Calculated properties

Within HSE06+SOC, conduction-band electrons in Sr2InTaO6 in No. 225 is found to have a thermopower at 600 K for a doping level of 1e+18 cm⁻³ of -804 μV K⁻¹, a thermopower at 600 K for a doping level of 1e+19 cm⁻³ of -606 μV K⁻¹, a thermopower at 600 K for a doping level of 1e+20 cm⁻³ of -409 μV K⁻¹ and a thermopower at 600 K for a doping level of 1e+21 cm⁻³ of -222 μV K⁻¹.